DFT results

formula, space group, method, remark, result
MoCoPt2, I4/mmm, r2SCAN, -, net magnetization 0.10 μ_B/atom
CCoFO3, "P-1, no. 2", r²SCAN+U+rVV10, -, density 3.36 g/cc; E_compound − E_competing phases 24 meV/atom
AuGaIn2O5, "P6_3/mmc, no. 194", r2SCAN, -, volume 12.9 Å³/atom
BaF7LaMn, "Pna2_1, no. 33", r²SCAN+U, the magnetic order is undecided, largest atom-resolved magnetic moment 4.28 μ_B; net magnetization 0.40 T; energy advantage of parallel spin alignment over the best alternative arrangement 0.0 meV per magnetic atom
CsCl-type GaRu, -, r²SCAN+rVV10, -, density 10.61 g/cc; E_coh 5.20 eV per atom; density of states at the Fermi level 0.864 per eV per atom
LaO6Sc3, "P6_3/mmc, no. 194", r2SCAN, -, volume 12.7 Å³/atom
TlTaS3, Pnma, G0W0@r²SCAN (with r²SCAN's spin-orbit coupling added), -, "theoretical lowest direct G₀W₀ quasiparticle gap including SOC 1.15 eV; theoretical direct QP gap minus fundamental QP gap (G_0W_0, SOC included) 0.03 eV"
AlDy2FrO5, "P-6m2, no. 187", r2SCAN, 4f moments left out, net magnetization 0.00 μ_B/atom